Br2 Cs4 F1 H1 (space group P2/m) | EV93 (remark: doubtful) | hole effective mass mh* harmonically averaged over directions 2.830 mₑ
Ca1 Mg1 Te2 (space group P4/mmm) | r2SCAN-L | hole effective mass mh* harmonically averaged over directions 0.320 mₑ
Pb1 Pt1 Zr1 (space group F-43m) | DFT-r2SCAN | hole effective mass mh* harmonically averaged over directions 0.319 mₑ
Ag1 Cd2 Ga1 Te4 (space group I-42m) | DFT-r2SCAN | hole effective mass mh* harmonically averaged over directions 0.218 mₑ
Al1 Ga6 Sb7 (space group R3m) | DFT (LDA) (remark: doubtful: the gap is so narrow that the bands may be inverted) | hole effective mass mh* harmonically averaged over directions 0.041 mₑ
Al1 Lu2 O6 Sc1 (space group C2/m) | DFT-PBEsol | hole effective mass mh* harmonically averaged over directions 1.202 mₑ | Voigt–Reuss–Hill shear modulus 71.66 GPa | Hill Young's modulus EH 190.3 GPa | Poisson's ratio from the Hill-averaged bulk and shear moduli 0.328 | longitudinal wave velocity of the polycrystalline aggregate 5.989 km/s
Al2 Bi1 O8 Sb1 (space group Cmmm) | DFT-r2SCAN | hole effective mass mh* harmonically averaged over directions 1.349 mₑ | Voigt–Reuss–Hill shear modulus 118.5 GPa | Hill Young's modulus EH 299.9 GPa | Poisson's ratio from the Hill-averaged bulk and shear moduli 0.265 | longitudinal wave velocity of the polycrystalline aggregate 7.469 km/s | transverse sound velocity vt of the polycrystalline aggregate 4.220 km/s
In1 La2 Na1 Te4 (space group P2/m) | DFT-PBEsol (remark: doubtful: the gap is so narrow that the bands may be inverted) | hole effective mass mh* harmonically averaged over directions 0.251 mₑ
Ge2 S8 Si1 Sn1 (space group P-4) | LMBJ (remark: doubtful) | hole effective mass mh* harmonically averaged over directions 2.012 mₑ
Cd1 Li1 Na1 S3 Se1 Sn1 (space group P1) | DFT-PBEsol (remark: doubtful) | hole effective mass mh* harmonically averaged over directions 1.823 mₑ
rock-salt CsF (space group Fm-3m), -0.8% uniaxial strain along [001] | rSCAN (remark: doubtful) | hole effective mass mh* harmonically averaged over directions 1.883 mₑ
Cs2 Ga1 I5 K2 (space group C2) | SG4 | hole effective mass mh* harmonically averaged over directions 1.576 mₑ
Cs1 Na2 Sc3 Se6 (space group Cm) | AM05 (remark: doubtful) | hole effective mass mh* harmonically averaged over directions 0.445 mₑ
Li2ReBr6 (space group R-3) | rVV10 (remark: not the ground state; doubtful) | hole effective mass mh* harmonically averaged over directions 2.098 mₑ
CaZnOTe (space group P63mc) | TM | hole effective mass mh* harmonically averaged over directions 0.324 mₑ
Ag1 Cd2 Ga1 S4 (space group I-42m) | r2SCAN+D3(BJ)-ATM | hole effective mass mh* harmonically averaged over directions 0.549 mₑ
Ba1 Bi1 Hg1 K1 (space group F-43m) | MN15-L | hole effective mass mh* harmonically averaged over directions 0.439 mₑ
Fr1 Nb1 S2 Se2 Tl2 (space group Fmm2) | DFT-r2SCAN | hole effective mass mh* harmonically averaged over directions 0.601 mₑ | maximum zone-centre phonon frequency ω_max of the modelled cell 435.7 1/cm | energy of mixing ΔE_mix (reference states: FrTl2NbS4 and FrTl2NbSe4, both in space group I-42m) -13.65 meV per atom
YInSi2O7 (space group C2) | DFT-r2SCAN | hole effective mass mh* harmonically averaged over directions 2.517 mₑ | Voigt–Reuss–Hill shear modulus 63.42 GPa | Hill Young's modulus EH 167.2 GPa | maximum zone-centre phonon frequency ω_max of the modelled cell 1087 1/cm | energy of mixing ΔE_mix (reference states: In2Si2O7 and Y2Si2O7, both in space group C2/m) 5.158 meV per atom | Poisson's ratio from the Hill-averaged bulk and shear moduli 0.318
Al2 Au2 S3 Se1 (space group P1) | mBEEF | hole effective mass mh* harmonically averaged over directions 0.399 mₑ
B1 Br1 Cl1 I1 (space group P21/m) | SCAN+rVV10 | hole effective mass mh* harmonically averaged over directions 2.370 mₑ
NaLaAuSb (space group F-43m) | DFT-PBEsol (remark: doubtful: the gap is so narrow that the bands may be inverted) | hole effective mass mh* harmonically averaged over directions 0.463 mₑ
Mg2 S3 Se2 Sn3 (space group R-3m) | DFT-r2SCAN (remark: doubtful: the gap is so narrow that the bands may be inverted) | hole effective mass mh* harmonically averaged over directions 0.210 mₑ
Pb1 S5 Sr4 (space group I4/m) | mBEEF | hole effective mass mh* harmonically averaged over directions 0.474 mₑ